Simulation summary

Within CCSD(T)//ωB97X-D3(BJ), gaseous CHF2CN (name: difluoroacetonitrile) (remark: not checked against measurements; the ion is at best metastable) is found to have an anion vertical detachment energy (anion greatly stretched) of 2.33 eV.

Within PBE0-D3(BJ)//ωB97X-D3(BJ), gaseous Ir(C5Me5)(CO)2 (name: dicarbonyl(pentamethylcyclopentadienyl)iridium) (remark: not checked against measurements; the ion is at best metastable) is found to have an anion VDE of 0.99 eV.

Within PBE0-D3(BJ)//ωB97X-D3(BJ), gaseous Et2S2 (name: diethyl disulfide) (remark: not checked against measurements) is found to have an anion VDE of 1.90 eV.

gaseous SOCl (name: chlorooxosulfur) was studied in r2SCAN-D4//ωB97X-D3(BJ) (remark: not checked against measurements; a ground state's spin is unsure), where its anion VDE equals 3.92 eV.

gaseous MoCl(CO)2 (name: dicarbonylchloromolybdenum) was studied in CCSD(T)//ωB97X-D3(BJ) (remark: not checked against measurements), where its anion VDE equals 2.94 eV.

Within CCSD(T)//ωB97X-D3(BJ), gaseous Si2F6 (name: hexafluorodisilane) (remark: not checked against measurements) is found to have an anion VDE of 2.26 eV.

gaseous CuCp(CNMe) (name: (cyclopentadienyl)(methyl isocyanide)copper) was studied in ωB97M-V//ωB97X-D3(BJ) (remark: not checked against measurements; the ion is at best metastable), where its anion VDE equals 1.06 eV.

Within PBE0-D3(BJ)//ωB97X-D3(BJ), gaseous InMe3(OMe2) (name: (dimethyl ether)trimethylindium) (remark: not checked against measurements; the ion is at best metastable) is found to have a vertical detachment energy of the anion (weakly bound fragments) of 1.08 eV.

Within ωB97M-V//ωB97X-D3(BJ), gaseous Mo(iPr)Cl5 (name: pentachloro(isopropyl)molybdenum) (remark: not checked against measurements; far from the other functionals) is found to have an anion VDE of 4.50 eV.

gaseous HfF2 (name: hafnium difluoride) was studied in CCSD(T)//ωB97X-D3(BJ) (remark: not checked against measurements; spin-contaminated), where its anion VDE equals 1.12 eV.

Within ωB97M-V//ωB97X-D3(BJ), gaseous ZrF2(OH)2 (name: difluorodihydroxozirconium) (remark: not checked against measurements; the ion is at best metastable) is found to have an anion VDE of 1.16 eV.

Within B2GP-PLYP-D3(BJ)//ωB97X-D3(BJ), gaseous FeH (name: iron monohydride) (remark: not checked against measurements; spin-contaminated; an electronic state is unsure) is found to have an anion VDE of 0.89 eV.

Within r2SCAN-D4//ωB97X-D3(BJ), gaseous WO (name: tungsten monoxide) (remark: not checked against measurements; includes a large, rough spin-orbit shift) is found to have an anion VDE of 1.27 eV.

Within r2SCAN-D4//ωB97X-D3(BJ), gaseous (SiMeCl2)2 (name: 1,1,2,2-tetrachloro-1,2-dimethyldisilane) (remark: not checked against measurements) is found to have an anion VDE of 2.10 eV.

gaseous InMe2I (name: iododimethylindium) was studied in PBE0-D3(BJ)//ωB97X-D3(BJ) (remark: not checked against measurements; probably a little low, as the bonds to iodine come out too short), where its anion VDE equals 1.79 eV.

Within PBE0-D3(BJ)//ωB97X-D3(BJ), gaseous Zr(NEtMe)2 (name: bis(ethylmethylamido)zirconium) (remark: not checked against measurements) is found to have an anion VDE of 0.33 eV.